{"formula": "PdAuAgCu", "sg": "P4mm", "xc": "r²SCAN", "volume [Å³ per atom]": 15.3}
{"formula": "Ag5Cu", "sg": "Pmmm", "xc": "PBEsol", "lowest optical phonon at the zone centre (negative if imaginary) [cm⁻¹]": 51.38, "electron-phonon coupling constant λ": 0.142, "electrons' mean free path at 300 K [nm]": 42.20}